## Mo2MnS2Se4 in No. 156
r2SCAN results
remark: not the ground state
calculated band-gap energy: 0.00 eV

## Mg2Sc2Ni in No. 139
MACE-MPA-0 (machine-learned potential) results
formation energy from the elements: -0.24 eV/atom

## MgLi2SiSSe3 in No. 8
HSE06 results
calculated band-gap energy: 3.46 eV

## VPd2Cu in No. 123
r2SCAN results
minimum optical phonon frequency ω_min at the Γ point (imaginary modes negative): 104.0 cm^-1